Calculated properties

1. Bi2S2Se (space group R-3m): rev-vdW-DF2 unit-cell edge length a 4.086 Å, lattice parameter c 28.11 Å, mass density 6.876 g/cc, average distance from each atom to its closest neighbor 2.820 Å
2. TaW3S5Se3 (space group Cm), +2% biaxial strain in the (100) plane, other dimensions held: GFN1-xTB (tight binding) density of electronic states g(E) within roughly 0.4 eV on either side of the Fermi level 0.416 states/eV per atom
3. RbLi2CrO4 (space group I-42m), collinear AFM, moments changing sign from one (001) plane to the next: HSE06 hybrid DFT calculated electronic band gap 2.73 eV
4. CsHBr2 (space group I4/mcm), +1.5% shear strain between [110] and [001]: DD-r2SCANH calculated E_g^dir 7.340 eV
5. Mg2In3MnS8 (space group R-3m), 1 GPa: r2SCAN meta-GGA volume 21.4 Å³ per atom
6. Ba3CaTi4O10 (space group I4/mmm): PBEsol+DMFT maximum PM-phase persistent d-shell moment 0.189 μ_B, maximum short-time (τ = 0) d-shell moment 1.303 μ_B, effective mass enhancement 1.337
7. TiPtNi2Si4 (space group Pm): LAK density of electronic states g(E) within roughly 0.2 eV on either side of the Fermi level 0.495 states/eV per atom
8. As2TeSeBr2 (space group Pm), ordered Pm structure with 46% unlike-atom pairs: DFT-LDA volume 26.5 Å³ per atom
9. W3TiSe8 (space group P-6m2): PBEsol+DMFT maximum PM-phase persistent d-shell moment 0.055 μ_B, maximum short-time (τ = 0) d-shell moment 1.496 μ_B, effective mass enhancement 1.069
10. Bi2AsS (space group R-3m): AM05 calculated electronic band gap 0.00 eV
11. moganite (SiO2) (space group C2/c), +3% uniaxial strain along [100], other dimensions held: SevenNet-0 (machine-learned potential) strain energy 2.548 meV atom⁻¹, longitudinal stress in uniaxial tension (+) or compression (−) 2.626 GPa
12. CaZn2O3 (space group P3m1): DFT (PBEsol) unit-cell edge length a 3.362 Å, lattice parameter c 8.276 Å, mass density 4.485 g/cc, average distance from each atom to its closest neighbor 1.999 Å, shortest Zn–X distance (X in the first shell) 1.949 Å, distance from zinc to the furthest atom in its first coordination sphere 2.037 Å
13. AgAl2Se4 (space group P-42m): r2SCAN+D4 density of electronic states g(E) within roughly 0.2 eV on either side of the Fermi level 0.509 states/eV per atom
14. LuGeSi (space group Cmcm): r2SCAN meta-GGA bulk modulus 84 GPa
15. K4In4As3P (space group P1): DFT (PBEsol) formation enthalpy -0.40 eV atom⁻¹
16. Pd5Ni7 (space group Cmmm), at the lattice parameters of Co5Ni7: r2SCAN meta-GGA bulk modulus 437 GPa
17. ReNi4Pd2Zn (space group P-4m2): MACE-MPA-0 (machine-learned potential) bulk modulus 187 GPa
18. AgAl2S4 (space group P-42m): HSE06 hybrid DFT second-order elastic constant C33 56.64 GPa, second-order elastic constant C44 17.77 GPa, Poisson's ratio (Hill) 0.349
19. ZrPt3 (space group I4/mmm), on the lattice of ZrAl3: r2SCAN meta-GGA density of electronic states g(E) within roughly 0.2 eV on either side of the Fermi level 0.429 states/eV per atom, average electron speed at the Fermi level 5.157 10⁵ m/s, VRH shear modulus G 71.53 GPa, Hill Young's modulus E_H 188.3 GPa, second-order elastic constant C11 265.8 GPa, second-order elastic constant C12 190.0 GPa
20. C8H10N2 (space group P21/c), at 4 GPa: GW (G0W0@PBEsol) calculated E_g^dir 8.596 eV
21. Y3PdIn5 (space group P-62m), under uniaxial strain of -1.5% in the [1-100] direction: HISS volume 23.7 Å³ per atom
22. YScNb3C4 (space group Cm), (001)-plane biaxial strain: -2.4%: r2SCAN meta-GGA density of electronic states g(E) within roughly 0.2 eV on either side of the Fermi level 0.297 states/eV per atom, strain energy 22.91 meV atom⁻¹, average in-plane normal stress (+ tensile, − compressive) -11.67 GPa
23. Ru2Pt2Ni5 (space group C2/m): MACE-MPA-0 (machine-learned potential) (remark: without LO-TO splitting) highest-frequency Γ mode without LO–TO splitting 236 1/cm
24. YFeC2 (space group Cc): DFT-LDA density of electronic states g(E) within roughly 0.2 eV on either side of the Fermi level 0.520 states/eV per atom
25. FeCo9Pt2 (space group P3m1), +1% biaxial strain in the (11-20) plane: HSE06 hybrid DFT calculated electronic band gap 0.00 eV
26. LaFeO3 (space group Imma), (001)-plane biaxial strain: +0.8%: DFT (PBEsol) density of electronic states g(E) within roughly 0.2 eV on either side of the Fermi level 0.542 states/eV per atom, spin polarization around the Fermi energy -63.63 %, largest atomic spin magnetic moment 2.495 μ_B [expt.: unstrained LaFeO3 (Pnma): ordered moment = 4.6 μB (for Fe)]
27. FeCo3B4 (space group Pm): OFR2 (remark: doubtful: it includes the strain energy of another functional's geometry) formation enthalpy -0.38 eV atom⁻¹
28. CaPbSn2Te4 (space group P2/m): HSE03 calculated electronic band gap 0.76 eV
29. NbSe2Cl2, sheet, -2% uniaxial strain in its plane, at right angles to a shortest lattice vector: HSE12 electron affinity χ 3.61 eV
30. LaMoN3 (space group Ama2): HSE06 hybrid DFT optical absorption threshold at 10 per micron 2.880 eV, spectral reflectance at 589 nm 25.49 %, real refractive index (589 nm) 3.038, k (589 nm) 0.071, real refractive index (193 nm) 2.410, k (193 nm) 1.715
31. C4F4S3 (space group P-1): rVV10 (remark: doubtful) hole effective mass (harmonic mean over directions) 6.162 m_e
32. NaYSSe (space group R3m): HSE06 hybrid DFT calculated E_g^dir 3.783 eV